crystal	symmetry	theory	result
AsCuO4Pb	P-1, no. 2	DFT (r2SCAN)	convex hull distance ΔE_hull 5 meV/atom; atomization energy per atom 4.22 eV atom⁻¹; mass density 6.34 g/cm^3; ΔEf with SOC -1.184 eV atom⁻¹
Cs2F6Ge	Fm-3m, no. 225	DFT (r2SCAN)	largest phonon frequency in the Brillouin zone 618 cm⁻¹; highest zone-centre LO frequency 618 cm⁻¹; phonon band center 251 cm⁻¹; Debye characteristic temperature from the first moment of the phonon spectrum 482 K; maximum phonon gap width Δω_max 103 cm⁻¹; E_ZPE 46.7 meV/atom